Computed values

DFT-r2SCAN run on tetragonal MnPd2Pt9 (P4/mmm) (remark: doubtful) finished: total magnetic moment per atom = 0.37 Bohr magnetons per atom
DFT-r2SCAN run on orthorhombic MoFe2B4 (Immm) finished: total magnetic moment per atom = 0.34 Bohr magnetons per atom
DD-RSH-CAM run on rhombohedral CdCr2GeO6 (R3) finished: total magnetic moment per atom = 0.60 Bohr magnetons per atom
DFT-PBEsol run on Ta3FeCo7Sn (R3m), at 12 GPa finished: total magnetic moment per atom = 0.30 Bohr magnetons per atom
DFT-PBEsol run on orthorhombic Mn4SSe2Te (Pmm2), under an applied pressure of 2 GPa finished: total magnetic moment per atom = 2.30 Bohr magnetons per atom
LDA+U+SOC run on cubic Cr2As (Fm-3m) (remark: not the ground state) finished: total magnetic moment per atom = 2.23 Bohr magnetons per atom
r²SCAN+SOC run on trigonal VSn2PtTe8 (P-3m1) finished: total magnetic moment per atom = 0.14 Bohr magnetons per atom
DFT-HSE06 run on tetragonal CoZr4N5 (I4/m), spins antiparallel between neighbouring (101) planes finished: total magnetic moment per atom = 0.00 Bohr magnetons per atom